DFT results

wurtzite ZnO in P63mc, (10-10) surface, 8.5 Å film
functional: PBEsol+D3
remark: doubtful: it includes the strain energy of another functional's geometry
surface energy: 1.38 J m-2

GeSi2N4 in P21/m, (010) surface, 6.0 Å film
functional: PET-MAD-S 1.6 (machine-learned potential)
surface energy: 2.64 J m-2

wolframite-type scandium orthotantalate (001), 10.1 Å thin film
functional: LDA
surface energy: 1.68 J m-2

Sc3Y2N5 (010) in Immm, 9.3 Å thin film
functional: PBEsol
surface energy: 1.16 J m-2

silicon(IV) oxide (SiO2) in Pna21, (100) face, 12.7 Å thin film
functional: r²SCAN
remark: doubtful: it includes the strain energy of another functional's geometry
surface energy: 2.19 J m-2
measured: SiO2 (phase not stated): mean surface energy = 0.307 J/m² (silica)

columbite titanium(IV) oxide (010), 8.2 Å thin film
functional: MACE-MPA-0 (machine-learned potential)
surface energy: 0.74 J m-2
measured: TiO2 (rutile, P42/mnm): mean surface energy = 2.2 J/m² (calorimetry)

MnNi (10-10) in R-3m, 3.5 Å thin film
functional: PET-OMat-S (machine-learned potential)
surface energy: 2.36 J m-2

copper diselenide (CuSe2) in Pa-3, (001) face, 6.1 Å thin film
functional: PBEsol
surface energy: 0.28 J m-2

AlInPSb (11-20) in R3m, 4.3 Å thin film
functional: PET-OMat-S (machine-learned potential)
surface energy: 0.43 J m-2

Ga2NAs (11-20) in P3m1, 7.1 Å thin film
functional: PBE
remark: doubtful: it includes the strain energy of another functional's geometry
surface energy: 0.13 J m-2

Cs2ZrPAs in Immm, (100) surface, 10.4 Å film
functional: SevenNet-l3i5 (machine-learned potential)
surface energy: 0.27 J m-2

SnAlY2Ge2 (100) in C2/m, 15.6 Å thin film
functional: PET-MAD-S 1.6 (machine-learned potential)
surface energy: 1.28 J m-2

Sn2AgPd2 (11-20) in P3m1, 6.7 Å thin film
functional: PBEsol
surface energy: 0.97 J m-2

MnCrTe2 (11-20) in P-3m1, 8.2 Å thin film
functional: PET-OMat-S (machine-learned potential)
surface energy: 0.44 J m-2

SrRbCO3F (11-20) in P-6m2, 13.2 Å thin film
functional: PBEsol
surface energy: 0.45 J m-2

Hf2Ni2Al in P4/mbm, (100) surface, 10.5 Å film
functional: LDA
remark: doubtful: it includes the strain energy of another functional's geometry
surface energy: 2.73 J m-2

Sn2AuPd (11-20) in P-3m1, 6.2 Å thin film
functional: PBEsol
surface energy: 0.96 J m-2

body-centered cubic elemental potassium (110), 18.7 Å thin film
functional: PET-MAD-S 1.6 (machine-learned potential)
surface energy: 0.11 J m-2
measured: K (Im-3m): mean surface energy = 0.12 J/m²

eta2-CuAl (100), 4.0 Å thin film
functional: EAM (force field)
surface energy: 1.20 J m-2

W3VSi8 (010) in Immm, 3.9 Å thin film
functional: r²SCAN+rVV10
remark: doubtful: it includes the strain energy of another functional's geometry
surface energy: 2.73 J m-2

PtSb2 in P-3m1, (10-10) surface, 3.5 Å film
functional: PBE+D3(BJ)-ATM+SOC
remark: doubtful: it includes the strain energy of another functional's geometry
surface energy: 0.90 J m-2

MgTiN2 in Pnma, (001) surface, 10.7 Å film
functional: PBE
surface energy: 1.36 J m-2

NbTaAsP (100) in Imm2, 8.3 Å thin film
functional: LDA
surface energy: 2.87 J m-2

zinc-blende CdTe in F-43m, (110) surface, 11.5 Å film
functional: PBE+D3
remark: doubtful: it includes the strain energy of another functional's geometry
surface energy: 0.36 J m-2

NaCl-type barium monotelluride (110), 10.0 Å thin film
functional: PET-MAD-S 1.6 (machine-learned potential)
surface energy: 0.57 J m-2

Al2CS (11-20) in R3m, 6.9 Å thin film
functional: r²SCAN
remark: doubtful: it includes the strain energy of another functional's geometry
surface energy: 1.32 J m-2

Fe2YB2 (100) in I4/mmm, 3.6 Å thin film
functional: PET-OMat-S (machine-learned potential)
surface energy: 2.17 J m-2

PdNiSi in P-62m, (10-10) surface, 15.9 Å film
functional: PBE
surface energy: 1.71 J m-2

TaW (010) in Cmmm, 13.7 Å thin film
functional: PBEsol
surface energy: 3.01 J m-2

zinc-blende indium monophosphide (110) in F-43m, 10.5 Å thin film
functional: r²SCAN
remark: doubtful: it includes the strain energy of another functional's geometry
surface energy: 0.72 J m-2
measured: surface energy = 0.86 J/m² ((110) face, fracture surface energy)

c-boron monophosphide (110), 6.4 Å thin film
functional: WC
remark: doubtful: it includes the strain energy of another functional's geometry
surface energy: 2.17 J m-2

Ag2Mg (001) in Immm, 17.7 Å thin film
functional: r²SCAN
remark: doubtful: it includes the strain energy of another functional's geometry
surface energy: 1.14 J m-2